{"formula": "Ti5Si4(001) (P41212) deposited on Si(111) (Fd-3m)", "xc": "r²SCAN+rVV10", "remark": "this method failed a lab check: work of separation", "work of separation (WoS) [J/m^2]": 2.86}
{"formula": "ZnSe(110) (F-43m) deposited on Ag2O(110) (Pn-3m)", "xc": "r²SCAN+rVV10", "work of separation (WoS) [J/m^2]": 1.08, "minimum atom–atom distance between film and substrate [Å]": 1.92, "dipole-induced potential shift at the interface [eV]": 0.871}
{"formula": "TaC(100) (Fm-3m) deposited on ScNbO4(010) (P2/c)", "xc": "r²SCAN+rVV10", "remark": "this method failed a lab check: work of separation", "work of separation (WoS) [J/m^2]": 1.19}
{"formula": "LaZn5(11-21) (P6/mmm) deposited on TaMoN(001) (P4/nmm)", "xc": "r²SCAN+rVV10", "work of separation (WoS) [J/m^2]": 1.77, "minimum atom–atom distance between film and substrate [Å]": 2.14, "work function difference (film minus the substrate) [eV]": 1.27}
{"formula": "MgAu(110) (Pm-3m) deposited on Nb4O5(100) (P42/nmc)", "xc": "r²SCAN+rVV10", "work of separation (WoS) [J/m^2]": 2.36, "minimum atom–atom distance between film and substrate [Å]": 1.97, "work function difference (film minus the substrate) [eV]": -0.206}
{"formula": "Fd-3m MgRh2O4(100) on P42/mnm GeO2(110)", "xc": "r²SCAN+rVV10", "work of separation (WoS) [J/m^2]": 2.87, "minimum atom–atom distance between film and substrate [Å]": 1.82, "dipole-induced potential shift at the interface [eV]": -0.293}
{"formula": "Pm-3m CoAl(110) on Pnma Ca3SiO(100)", "xc": "r²SCAN+rVV10", "remark": "this method failed a lab check: work of separation", "work of separation (WoS) [J/m^2]": 1.45}
{"formula": "KTaO3(110) (Pm-3m) deposited on BaHfN2(001) (P4/nmm), fit 2", "xc": "r²SCAN+rVV10", "work of separation (WoS) [J/m^2]": 0.545, "minimum atom–atom distance between film and substrate [Å]": 2.73, "dipole-induced potential shift at the interface [eV]": 1.61}
{"formula": "Nb2C(201) (Pnma) deposited on LaSe(100) (Fm-3m)", "xc": "r²SCAN+rVV10", "work of separation (WoS) [J/m^2]": 1.91, "minimum atom–atom distance between film and substrate [Å]": 2.45, "work function difference (film minus the substrate) [eV]": 1.68}
{"formula": "SmRh(111) (Pm-3m) deposited on Te2O5(10-1) (P21), fit 2", "xc": "r²SCAN+rVV10", "remark": "this method failed a lab check: work of separation", "work of separation (WoS) [J/m^2]": 4.92}
{"formula": "In(110) (I4/mmm) deposited on NbGe2(10-10) (P6222), fit 2", "xc": "r²SCAN+rVV10", "work of separation (WoS) [J/m^2]": 1.80, "minimum atom–atom distance between film and substrate [Å]": 2.86, "work function difference (film minus the substrate) [eV]": 0.266}
{"formula": "HfMo2(110) (Fd-3m) deposited on Ag2F(01-11) (P-3m1)", "xc": "r²SCAN+rVV10", "work of separation (WoS) [J/m^2]": 3.31, "minimum atom–atom distance between film and substrate [Å]": 2.00, "work function difference (film minus the substrate) [eV]": -0.482}
{"formula": "Bi4O7(010) (P-1) deposited on AgCd2GaS4(010) (Pmn21)", "xc": "r²SCAN+rVV10", "work of separation (WoS) [J/m^2]": 0.742, "minimum atom–atom distance between film and substrate [Å]": 2.24, "dipole-induced potential shift at the interface [eV]": -2.16}
{"formula": "Li(110) (Im-3m) deposited on Nb2B3(010) (Cmcm), fit 3", "xc": "r²SCAN+rVV10", "work of separation (WoS) [J/m^2]": 2.04, "minimum atom–atom distance between film and substrate [Å]": 2.37, "work function difference (film minus the substrate) [eV]": -0.890}
{"formula": "Au(110) (Fm-3m) deposited on Sr2PdO3(001) (Immm)", "xc": "r²SCAN+rVV10", "remark": "this method failed a lab check: work of separation", "work of separation (WoS) [J/m^2]": 1.12}
{"formula": "TiN(100) (Fm-3m) deposited on TaBO4(110) (I41/amd)", "xc": "r²SCAN+rVV10", "remark": "this method failed a lab check: work of separation", "work of separation (WoS) [J/m^2]": 0.832}
{"formula": "SrO(100) (Fm-3m) deposited on LiCl(100) (Fm-3m)", "xc": "r²SCAN+rVV10", "work of separation (WoS) [J/m^2]": 0.719, "minimum atom–atom distance between film and substrate [Å]": 2.35, "dipole-induced potential shift at the interface [eV]": -2.68}
{"formula": "Si2N2O(110) (Cmc21) deposited on Bi2O3(010) (P21/c)", "xc": "r²SCAN+rVV10", "work of separation (WoS) [J/m^2]": 1.57, "minimum atom–atom distance between film and substrate [Å]": 1.62, "dipole-induced potential shift at the interface [eV]": 1.26}
{"formula": "CuAlO2(11-20) (P63/mmc) deposited on RbTbSe2(10-14) (R-3m)", "xc": "r²SCAN+rVV10", "work of separation (WoS) [J/m^2]": 0.811, "minimum atom–atom distance between film and substrate [Å]": 2.38, "dipole-induced potential shift at the interface [eV]": 0.301}
{"formula": "Rb2P3(011) (Fmmm) deposited on LiH(100) (Fm-3m)", "xc": "r²SCAN+rVV10", "work of separation (WoS) [J/m^2]": 0.255, "minimum atom–atom distance between film and substrate [Å]": 2.67, "dipole-induced potential shift at the interface [eV]": -1.06}
{"formula": "Fm-3m Pt(100) on Fd-3m TiW(100) [bcc (100)]", "xc": "r²SCAN+rVV10", "work of separation (WoS) [J/m^2]": 6.46, "minimum atom–atom distance between film and substrate [Å]": 2.54, "work function difference (film minus the substrate) [eV]": 1.98}
{"formula": "C2/m Y2Si2O7(110) on F-43m CdSe(110)", "xc": "r²SCAN+rVV10", "work of separation (WoS) [J/m^2]": 0.535, "minimum atom–atom distance between film and substrate [Å]": 2.24, "dipole-induced potential shift at the interface [eV]": -1.11}
{"formula": "Sn(110) (I41/amd) deposited on Sr3SnO(110) (Pm-3m), fit 2", "xc": "r²SCAN+rVV10", "work of separation (WoS) [J/m^2]": 1.26, "minimum atom–atom distance between film and substrate [Å]": 2.83, "work function difference (film minus the substrate) [eV]": 2.39}
{"formula": "CoB(110) (Pnma) deposited on SrZrO3(010) (Pnma)", "xc": "r²SCAN+rVV10", "remark": "this method failed a lab check: work of separation", "work of separation (WoS) [J/m^2]": 2.28}
{"formula": "AlN(10-10) (P63mc) deposited on AlGaN2(010) (Pmc21) [wurtzite (10-10)]", "xc": "r²SCAN+rVV10", "work of separation (WoS) [J/m^2]": 4.61, "minimum atom–atom distance between film and substrate [Å]": 1.89, "dipole-induced potential shift at the interface [eV]": -0.391}
{"formula": "P4/mmm BaNb7O9(001) on P63mc InN(11-20)", "xc": "r²SCAN+rVV10", "remark": "this method failed a lab check: work of separation", "work of separation (WoS) [J/m^2]": 1.92}
{"formula": "Sn(110) (I41/amd) deposited on YGa2(10-11) (P6/mmm), fit 2", "xc": "r²SCAN+rVV10", "work of separation (WoS) [J/m^2]": 1.50, "minimum atom–atom distance between film and substrate [Å]": 2.64, "work function difference (film minus the substrate) [eV]": 0.413}
{"formula": "HfIr3(111) (Pm-3m) deposited on WSe2(0001) (P63/mmc)", "xc": "r²SCAN+rVV10", "remark": "this method failed a lab check: work of separation", "work of separation (WoS) [J/m^2]": 1.53}
{"formula": "TiSe2(0001) (P-3m1) deposited on BaBiO3(111) (C2/m), fit 3", "xc": "r²SCAN+rVV10", "remark": "this method failed a lab check: work of separation", "work of separation (WoS) [J/m^2]": 0.421}
{"formula": "Al(111) (Fm-3m) deposited on CoGe(100) (C2/m)", "xc": "r²SCAN+rVV10", "work of separation (WoS) [J/m^2]": 2.73, "minimum atom–atom distance between film and substrate [Å]": 2.43, "work function difference (film minus the substrate) [eV]": -0.667}
{"formula": "Cu2SnTe3(010) (Imm2) deposited on InAs(110) (F-43m)", "xc": "r²SCAN+rVV10", "remark": "this method failed a lab check: work of separation", "work of separation (WoS) [J/m^2]": 1.03}
{"formula": "W(110) bonded to rock salt-type TaC(110)", "xc": "r²SCAN+rVV10", "interfacial cleavage energy [J/m^2]": 5.48, "adhesion work (no more than twice the surface energy of the metal) [J/m^2]": 5.48, "wetting angle θ [degrees]": 66.4, "interfacial spacing d [Å]": 1.96}